Relaxed structures from a DFT study of interstitial O at the 1/2⟨110⟩ 60° dislocation in Pt (Fm-3m)

They can include metastable forms and reference structures, such as a clean host or a free molecule. Learned potentials proposed many of the starting structures, and made any amorphous part.

The defect in the dipole's cell (OPt630), relaxed in PBEsol with the first 417 atoms held:
631
Lattice="42.2779 0 -0.6929 1.1936 27.1104 0.6847 0 0 8.3149" pbc="T T T"
Pt 24.826 0.915 -0.37
Pt 19.886 1.14 -0.294
Pt 26.504 3.087 -0.287
Pt 40.86 10.074 -0.264
Pt 42.398 12.442 -0.335
Pt 14.929 1.365 -0.198
Pt 28.166 5.28 -0.194
Pt 23.306 5.441 -0.23
Pt 25.012 7.633 -0.173
Pt 39.349 7.726 -0.17
Pt 41.211 3.319 -0.053
Pt 33.006 5.25 -0.098
Pt 37.839 5.403 -0.083
Pt 29.799 7.508 -0.136
Pt 34.577 7.553 -0.115
Pt 31.403 9.778 -0.118
Pt 26.667 9.852 -0.117
Pt 23.578 12.271 -0.046
Pt 25.168 14.496 0.01
Pt 20.491 14.74 0.061
Pt 22.11 16.962 0.119
Pt 6.497 8.136 0.16
Pt 19.104 19.406 0.208
Pt 20.867 21.591 0.25
Pt 3.283 10.302 0.276
Pt 22.611 23.738 0.27
Pt 24.325 25.874 0.278
Pt 1.832 7.935 0.397
Pt 19.376 26.111 0.375
Pt 3.902 3.552 0.641
Pt 0.425 5.613 0.55
Pt 2.385 1.282 0.67
Pt 5.384 5.79 0.67
Pt 7.409 1.505 0.841
Pt 22.359 1.022 1.047
Pt 17.409 1.259 1.143
Pt 24.053 3.176 1.091
Pt 12.444 1.446 1.191
Pt 19.124 3.394 1.151
Pt 9.064 3.68 1.159
Pt 30.59 5.237 1.244
Pt 25.738 5.352 1.16
Pt 20.866 5.542 1.173
Pt 15.929 5.752 1.247
Pt 27.405 7.556 1.227
Pt 22.625 7.728 1.214
Pt 41.734 7.829 1.162
Pt 38.498 9.97 1.181
Pt 14.135 3.605 1.255
Pt 35.419 5.313 1.308
Pt 40.266 5.507 1.277
Pt 10.762 5.854 1.346
Pt 32.19 7.507 1.269
Pt 36.963 7.631 1.253
Pt 17.899 7.949 1.26
Pt 13.284 8.148 1.343
Pt 29.034 9.793 1.27
Pt 24.306 9.941 1.27
Pt 19.616 10.17 1.302
Pt 25.925 12.167 1.324
Pt 42.171 1.156 1.377
Pt 8.763 8.133 1.436
Pt 14.958 10.408 1.369
Pt 21.236 12.392 1.36
Pt 16.558 12.638 1.411
Pt 22.828 14.614 1.423
Pt 7.009 26.345 1.436
Pt 10.299 10.499 1.458
Pt 11.866 12.784 1.473
Pt 18.149 14.861 1.467
Pt 13.451 15.044 1.499
Pt 8.742 15.061 1.545
Pt 19.773 17.083 1.526
Pt 15.062 17.283 1.539
Pt 10.327 17.362 1.539
Pt 7.154 19.589 1.536
Pt 3.893 21.74 1.505
Pt 8.726 21.892 1.52
Pt 5.439 24.047 1.453
Pt 5.625 10.413 1.583
Pt 7.17 12.741 1.56
Pt 4.032 14.919 1.631
Pt 5.595 17.263 1.58
Pt 21.477 19.298 1.577
Pt 16.719 19.502 1.596
Pt 11.931 19.631 1.558
Pt 23.322 21.483 1.603
Pt 13.566 21.857 1.617
Pt 10.327 24.161 1.561
Pt 4.186 8.041 1.68
Pt 0.937 10.184 1.742
Pt 2.468 12.557 1.679
Pt 18.426 21.693 1.653
Pt 20.14 23.853 1.695
Pt 15.229 24.049 1.711
Pt 21.849 25.993 1.715
Pt 11.971 26.372 1.709
Pt 16.908 26.219 1.792
Pt 2.878 5.714 1.933
Pt 1.406 3.435 2.005
Pt 4.893 1.414 2.082
Pt 6.46 3.672 2.175
Pt 24.826 0.915 2.402
Pt 42.398 12.442 2.437
Pt 19.886 1.14 2.478
Pt 9.943 1.492 2.474
Pt 26.504 3.087 2.484
Pt 21.594 3.28 2.498
Pt 23.306 5.441 2.541
Pt 40.859 10.074 2.507
Pt 14.929 1.365 2.573
Pt 16.637 3.508 2.587
Pt 28.166 5.28 2.577
Pt 18.411 5.65 2.59
Pt 8.079 5.824 2.644
Pt 29.799 7.508 2.636
Pt 25.012 7.633 2.599
Pt 39.349 7.726 2.602
Pt 20.252 7.835 2.617
Pt 41.211 3.319 2.719
Pt 11.615 3.668 2.662
Pt 33.006 5.25 2.674
Pt 37.839 5.403 2.688
Pt 13.394 5.828 2.683
Pt 34.577 7.553 2.657
Pt 15.576 8.061 2.684
Pt 31.403 9.778 2.654
Pt 26.667 9.852 2.654
Pt 21.955 10.049 2.667
Pt 17.285 10.295 2.717
Pt 23.578 12.271 2.726
Pt 11.017 8.177 2.773
Pt 12.629 10.482 2.798
Pt 18.898 12.518 2.77
Pt 14.214 12.732 2.826
Pt 25.168 14.496 2.782
Pt 20.491 14.74 2.833
Pt 4.534 26.236 2.789
Pt 6.497 8.136 2.932
Pt 7.97 10.47 2.898
Pt 9.519 12.784 2.899
Pt 15.803 14.967 2.87
Pt 11.096 15.078 2.904
Pt 22.11 16.962 2.891
Pt 17.423 17.193 2.923
Pt 7.96 17.331 2.938
Pt 12.695 17.344 2.923
Pt 4.767 19.512 2.939
Pt 9.541 19.634 2.925
Pt 6.312 21.83 2.886
Pt 11.142 21.902 2.95
Pt 7.883 24.131 2.87
Pt 9.486 26.403 2.935
Pt 3.283 10.302 3.048
Pt 4.817 12.664 3.001
Pt 6.387 15.004 2.968
Pt 3.231 17.173 3.01
Pt 19.104 19.406 2.98
Pt 14.325 19.58 2.967
Pt 20.867 21.591 3.021
Pt 15.994 21.783 3.035
Pt 22.611 23.738 3.042
Pt 12.779 24.121 3.044
Pt 24.325 25.874 3.05
Pt 17.681 23.958 3.103
Pt 19.376 26.111 3.147
Pt 1.832 7.935 3.169
Pt 14.443 26.308 3.173
Pt 0.425 5.613 3.322
Pt 2.385 1.282 3.441
Pt 3.902 3.552 3.412
Pt 5.385 5.79 3.442
Pt 7.409 1.505 3.613
Pt 22.359 1.022 3.818
Pt 17.409 1.259 3.915
Pt 24.053 3.176 3.863
Pt 19.124 3.394 3.923
Pt 9.064 3.68 3.931
Pt 25.738 5.352 3.931
Pt 20.866 5.543 3.944
Pt 41.734 7.829 3.933
Pt 12.444 1.446 3.963
Pt 14.135 3.605 4.027
Pt 30.59 5.237 4.016
Pt 40.266 5.507 4.048
Pt 15.929 5.752 4.018
Pt 32.19 7.507 4.04
Pt 27.405 7.556 3.998
Pt 36.963 7.631 4.025
Pt 22.625 7.728 3.986
Pt 17.9 7.949 4.032
Pt 29.034 9.793 4.042
Pt 24.306 9.941 4.042
Pt 38.498 9.97 3.953
Pt 42.171 1.156 4.149
Pt 35.419 5.313 4.079
Pt 10.763 5.854 4.118
Pt 13.284 8.148 4.114
Pt 19.616 10.17 4.074
Pt 14.958 10.408 4.14
Pt 25.925 12.167 4.095
Pt 21.236 12.392 4.132
Pt 8.763 8.133 4.208
Pt 10.299 10.499 4.23
Pt 16.558 12.638 4.183
Pt 11.866 12.784 4.245
Pt 22.828 14.614 4.195
Pt 18.149 14.861 4.239
Pt 5.439 24.047 4.225
Pt 7.009 26.345 4.208
Pt 7.17 12.741 4.331
Pt 13.451 15.044 4.271
Pt 8.742 15.061 4.316
Pt 19.773 17.083 4.298
Pt 15.062 17.283 4.311
Pt 10.327 17.362 4.311
Pt 21.477 19.298 4.349
Pt 7.153 19.589 4.308
Pt 11.931 19.631 4.33
Pt 3.893 21.74 4.277
Pt 8.726 21.892 4.292
Pt 10.327 24.161 4.332
Pt 5.625 10.413 4.355
Pt 2.468 12.557 4.45
Pt 4.032 14.919 4.403
Pt 5.595 17.263 4.352
Pt 16.719 19.502 4.367
Pt 23.322 21.483 4.375
Pt 18.426 21.693 4.425
Pt 13.566 21.857 4.389
Pt 4.186 8.041 4.452
Pt 0.937 10.184 4.514
Pt 20.14 23.853 4.467
Pt 15.229 24.049 4.482
Pt 21.849 25.992 4.487
Pt 11.971 26.372 4.48
Pt 16.908 26.219 4.564
Pt 2.878 5.714 4.705
Pt 1.406 3.435 4.777
Pt 4.894 1.414 4.854
Pt 6.46 3.672 4.947
Pt 24.826 0.915 5.174
Pt 19.886 1.14 5.25
Pt 9.943 1.492 5.246
Pt 42.398 12.442 5.208
Pt 14.929 1.365 5.345
Pt 26.504 3.087 5.256
Pt 21.594 3.28 5.27
Pt 28.166 5.28 5.349
Pt 23.306 5.441 5.313
Pt 40.859 10.074 5.279
Pt 16.638 3.508 5.359
Pt 11.615 3.668 5.433
Pt 33.006 5.25 5.445
Pt 18.412 5.65 5.362
Pt 8.079 5.824 5.416
Pt 29.799 7.508 5.408
Pt 25.012 7.633 5.37
Pt 34.577 7.553 5.428
Pt 39.349 7.726 5.373
Pt 20.252 7.835 5.389
Pt 31.403 9.778 5.425
Pt 26.667 9.852 5.426
Pt 21.955 10.049 5.439
Pt 41.211 3.319 5.491
Pt 37.839 5.403 5.46
Pt 13.394 5.828 5.455
Pt 15.576 8.061 5.456
Pt 11.017 8.177 5.545
Pt 17.285 10.295 5.489
Pt 23.578 12.271 5.498
Pt 18.898 12.518 5.542
Pt 12.629 10.482 5.569
Pt 14.214 12.732 5.597
Pt 25.168 14.495 5.554
Pt 20.491 14.74 5.604
Pt 15.803 14.967 5.641
Pt 7.883 24.131 5.642
Pt 4.534 26.236 5.56
Pt 6.497 8.136 5.703
Pt 7.97 10.47 5.67
Pt 9.519 12.784 5.67
Pt 6.387 15.004 5.739
Pt 11.096 15.078 5.675
Pt 22.11 16.962 5.663
Pt 17.423 17.193 5.695
Pt 7.96 17.331 5.71
Pt 12.695 17.344 5.695
Pt 4.767 19.512 5.711
Pt 9.541 19.634 5.697
Pt 14.325 19.58 5.739
Pt 6.312 21.83 5.658
Pt 11.142 21.902 5.722
Pt 9.486 26.403 5.706
Pt 3.283 10.302 5.819
Pt 4.817 12.664 5.772
Pt 3.231 17.173 5.782
Pt 19.104 19.406 5.751
Pt 20.867 21.591 5.793
Pt 15.994 21.783 5.807
Pt 22.61 23.738 5.813
Pt 12.779 24.121 5.815
Pt 24.325 25.874 5.822
Pt 1.832 7.935 5.94
Pt 17.68 23.958 5.875
Pt 19.376 26.111 5.919
Pt 14.443 26.308 5.944
Pt 0.425 5.613 6.093
Pt 2.385 1.282 6.213
Pt 3.902 3.552 6.184
Pt 5.385 5.79 6.213
Pt 7.409 1.505 6.384
Pt 22.359 1.022 6.59
Pt 24.053 3.176 6.634
Pt 17.409 1.259 6.687
Pt 12.444 1.446 6.735
Pt 19.124 3.394 6.695
Pt 9.064 3.68 6.702
Pt 25.738 5.352 6.703
Pt 20.866 5.543 6.716
Pt 41.734 7.829 6.705
Pt 38.498 9.97 6.725
Pt 14.135 3.605 6.798
Pt 30.59 5.237 6.788
Pt 40.266 5.507 6.82
Pt 15.929 5.752 6.79
Pt 32.19 7.507 6.812
Pt 27.405 7.556 6.77
Pt 36.963 7.631 6.797
Pt 22.625 7.728 6.758
Pt 17.9 7.949 6.803
Pt 29.034 9.793 6.814
Pt 24.306 9.941 6.814
Pt 19.616 10.17 6.846
Pt 42.171 1.156 6.921
Pt 35.419 5.313 6.851
Pt 10.762 5.854 6.889
Pt 13.284 8.148 6.886
Pt 14.958 10.408 6.912
Pt 25.925 12.167 6.867
Pt 21.236 12.392 6.904
Pt 8.763 8.133 6.98
Pt 10.299 10.499 7.002
Pt 16.558 12.638 6.954
Pt 11.866 12.784 7.017
Pt 22.828 14.614 6.966
Pt 18.149 14.861 7.011
Pt 13.451 15.044 7.042
Pt 3.893 21.74 7.048
Pt 5.439 24.047 6.996
Pt 7.009 26.345 6.979
Pt 5.625 10.413 7.126
Pt 7.17 12.741 7.103
Pt 8.742 15.061 7.088
Pt 19.773 17.083 7.07
Pt 5.595 17.263 7.123
Pt 15.062 17.283 7.083
Pt 10.327 17.362 7.083
Pt 21.477 19.298 7.12
Pt 16.719 19.502 7.139
Pt 7.153 19.589 7.08
Pt 11.931 19.631 7.101
Pt 23.322 21.483 7.147
Pt 8.726 21.892 7.063
Pt 10.327 24.161 7.104
Pt 4.186 8.041 7.224
Pt 2.468 12.557 7.222
Pt 4.032 14.919 7.174
Pt 18.426 21.693 7.196
Pt 13.566 21.857 7.16
Pt 20.14 23.853 7.239
Pt 0.937 10.184 7.286
Pt 15.229 24.049 7.254
Pt 21.849 25.992 7.259
Pt 16.908 26.219 7.336
Pt 11.971 26.372 7.252
Pt 1.406 3.435 7.549
Pt 2.878 5.714 7.477
Pt 4.893 1.414 7.625
Pt 6.46 3.672 7.718
Pt 9.943 1.492 8.018
Pt 21.594 3.28 8.042
Pt 16.637 3.508 8.131
Pt 18.411 5.65 8.134
Pt 11.615 3.668 8.205
Pt 8.079 5.824 8.187
Pt 13.393 5.828 8.227
Pt 20.252 7.835 8.16
Pt 15.576 8.061 8.227
Pt 21.955 10.049 8.211
Pt 11.017 8.177 8.317
Pt 17.285 10.295 8.261
Pt 12.629 10.482 8.341
Pt 18.898 12.518 8.314
Pt 4.533 26.236 8.332
Pt 7.97 10.47 8.442
Pt 14.214 12.732 8.369
Pt 9.519 12.784 8.442
Pt 15.803 14.967 8.413
Pt 11.096 15.078 8.447
Pt 6.312 21.83 8.429
Pt 7.883 24.131 8.414
Pt 4.817 12.664 8.544
Pt 6.387 15.004 8.511
Pt 17.423 17.193 8.467
Pt 7.96 17.331 8.482
Pt 12.695 17.344 8.467
Pt 4.767 19.512 8.483
Pt 9.541 19.634 8.468
Pt 14.325 19.58 8.511
Pt 11.142 21.902 8.493
Pt 9.485 26.403 8.478
Pt 3.231 17.173 8.554
Pt 15.994 21.783 8.578
Pt 17.68 23.958 8.647
Pt 12.779 24.121 8.587
Pt 14.443 26.308 8.716
Pt 29.767 0.767 -0.241
Pt 36.137 9.873 -0.16
Pt 37.704 12.225 -0.217
Pt 34.571 14.364 -0.15
Pt 31.407 2.98 -0.116
Pt 28.274 12.091 -0.078
Pt 32.99 12.057 -0.125
Pt 29.854 14.34 -0.056
Pt 31.418 16.584 -0.052
Pt 34.727 0.805 0.01
Pt 39.689 1.039 0.01
Pt 36.289 3.098 -0.028
Pt 26.768 16.729 0.05
Pt 28.445 18.99 0.073
Pt 30.558 21.254 0.121
Pt 23.822 19.176 0.158
Pt 25.752 21.38 0.175
Pt 27.585 23.542 0.164
Pt 29.29 25.702 0.253
Pt 32.652 23.517 0.423
Pt 34.347 25.653 0.669
Pt 37.845 23.6 0.814
Pt 42.813 23.827 0.782
Pt 39.358 25.87 0.754
Pt 36.372 21.362 0.893
Pt 41.327 21.532 0.875
Pt 27.289 0.835 1.034
Pt 39.909 19.209 1.013
Pt 40.052 12.332 1.11
Pt 41.61 14.703 1.052
Pt 38.451 16.853 1.11
Pt 28.956 3.016 1.169
Pt 35.351 12.125 1.22
Pt 36.922 14.481 1.163
Pt 35.222 19.014 1.222
Pt 32.254 0.742 1.311
Pt 33.848 3.014 1.337
Pt 33.771 9.802 1.255
Pt 30.628 12.053 1.289
Pt 32.211 14.324 1.288
Pt 33.776 16.617 1.272
Pt 37.203 0.915 1.408
Pt 38.746 3.207 1.352
Pt 27.51 14.403 1.366
Pt 29.094 16.65 1.39
Pt 30.723 18.933 1.398
Pt 2.053 26.113 1.411
Pt 24.441 16.836 1.473
Pt 26.147 19.071 1.505
Pt 28.215 21.308 1.533
Pt 2.384 19.415 1.589
Pt 30.094 23.488 1.567
Pt 25.093 23.632 1.607
Pt 26.804 25.777 1.62
Pt 0.871 17.067 1.678
Pt 33.679 21.337 1.726
Pt 31.797 25.663 1.816
Pt 35.303 23.478 2.127
Pt 36.854 25.74 2.143
Pt 41.845 25.992 2.12
Pt 40.34 23.716 2.189
Pt 42.282 19.311 2.331
Pt 38.895 21.432 2.29
Pt 40.796 16.958 2.433
Pt 29.767 0.772 2.533
Pt 39.264 14.589 2.494
Pt 37.55 19.111 2.478
Pt 36.138 9.872 2.61
Pt 32.99 12.063 2.645
Pt 37.704 12.218 2.553
Pt 34.571 14.369 2.619
Pt 36.124 16.71 2.563
Pt 31.408 2.981 2.657
Pt 36.292 3.099 2.744
Pt 28.275 12.092 2.693
Pt 29.859 14.348 2.715
Pt 31.43 16.617 2.719
Pt 32.961 18.969 2.703
Pt 34.727 0.803 2.781
Pt 39.689 1.04 2.78
Pt 26.766 16.727 2.82
Pt 28.444 18.988 2.842
Pt 30.982 21.286 2.837
Pt 2.991 23.942 2.84
Pt 23.827 19.18 2.931
Pt 1.478 21.636 2.916
Pt 27.588 23.548 2.944
Pt 25.78 21.384 2.957
Pt 29.288 25.708 3.027
Pt 1.68 14.813 3.073
Pt 32.685 23.454 3.161
Pt 34.34 25.634 3.439
Pt 42.816 23.829 3.549
Pt 39.361 25.874 3.525
Pt 41.336 21.532 3.643
Pt 37.864 23.601 3.584
Pt 36.431 21.336 3.652
Pt 27.29 0.84 3.806
Pt 41.609 14.702 3.824
Pt 39.911 19.206 3.782
Pt 28.957 3.018 3.942
Pt 40.052 12.331 3.882
Pt 36.924 14.46 3.939
Pt 38.453 16.846 3.885
Pt 33.77 9.801 4.025
Pt 35.35 12.113 3.99
Pt 33.77 16.616 4.025
Pt 35.241 18.952 3.962
Pt 32.258 0.735 4.083
Pt 33.848 3.013 4.107
Pt 38.748 3.209 4.124
Pt 30.629 12.055 4.059
Pt 32.21 14.327 4.056
Pt 27.51 14.403 4.136
Pt 37.206 0.919 4.18
Pt 29.092 16.652 4.158
Pt 24.44 16.835 4.245
Pt 30.706 18.953 4.161
Pt 2.054 26.114 4.181
Pt 26.15 19.07 4.276
Pt 28.337 21.319 4.274
Pt 30.127 23.492 4.321
Pt 0.871 17.067 4.45
Pt 2.384 19.415 4.36
Pt 33.784 21.286 4.411
Pt 25.094 23.635 4.377
Pt 26.805 25.782 4.392
Pt 31.808 25.651 4.572
Pt 35.337 23.475 4.896
Pt 36.865 25.746 4.912
Pt 41.858 25.998 4.89
Pt 40.37 23.726 4.958
Pt 42.282 19.311 5.105
Pt 38.927 21.439 5.054
Pt 40.794 16.962 5.206
Pt 37.551 19.115 5.25
Pt 29.772 0.764 5.303
Pt 37.704 12.219 5.326
Pt 39.265 14.592 5.269
Pt 36.121 16.692 5.329
Pt 31.407 2.979 5.427
Pt 36.137 9.869 5.384
Pt 32.989 12.056 5.416
Pt 34.571 14.353 5.383
Pt 32.946 18.879 5.439
Pt 36.29 3.1 5.515
Pt 28.275 12.091 5.465
Pt 29.854 14.342 5.486
Pt 31.413 16.595 5.49
Pt 34.725 0.802 5.551
Pt 39.695 1.045 5.552
Pt 26.766 16.726 5.591
Pt 28.445 18.988 5.61
Pt 30.876 21.276 5.593
Pt 2.994 23.942 5.611
Pt 23.824 19.178 5.701
Pt 25.774 21.383 5.707
Pt 1.479 21.636 5.687
Pt 27.595 23.549 5.702
Pt 1.68 14.813 5.844
Pt 29.292 25.709 5.793
Pt 32.693 23.441 5.906
Pt 34.349 25.621 6.211
Pt 42.824 23.831 6.324
Pt 39.387 25.89 6.296
O 34.635 20.837 6.363
Pt 41.34 21.535 6.419
Pt 37.917 23.652 6.356
Pt 36.556 21.419 6.465
Pt 27.293 0.833 6.578
Pt 41.611 14.703 6.596
Pt 39.903 19.216 6.558
Pt 28.956 3.016 6.712
Pt 40.052 12.332 6.653
Pt 36.92 14.472 6.716
Pt 38.448 16.859 6.657
Pt 32.254 0.735 6.85
Pt 33.771 9.799 6.798
Pt 30.629 12.052 6.831
Pt 35.35 12.117 6.763
Pt 32.209 14.313 6.827
Pt 33.758 16.568 6.794
Pt 35.221 18.895 6.756
Pt 33.846 3.013 6.879
Pt 38.745 3.206 6.896
Pt 27.509 14.402 6.908
Pt 29.09 16.653 6.933
Pt 30.722 18.942 6.941
Pt 37.206 0.917 6.951
Pt 24.441 16.836 7.016
Pt 26.147 19.068 7.045
Pt 28.195 21.304 7.028
Pt 2.059 26.114 6.953
Pt 2.384 19.415 7.132
Pt 30.106 23.486 7.085
Pt 25.095 23.633 7.147
Pt 0.872 17.067 7.221
Pt 26.805 25.779 7.163
Pt 31.801 25.648 7.339
Pt 32.934 21.273 7.445
Pt 35.284 23.474 7.693
Pt 40.362 23.722 7.738
Pt 36.864 25.751 7.683
Pt 41.856 25.995 7.666
Pt 38.903 21.444 7.844
Pt 42.281 19.311 7.875
Pt 39.267 14.595 8.037
Pt 40.795 16.963 7.975
Pt 37.542 19.128 8.038
Pt 36.108 16.739 8.107
Pt 32.983 18.832 8.255
Pt 2.993 23.941 8.384
Pt 1.477 21.636 8.461
Pt 1.681 14.813 8.616
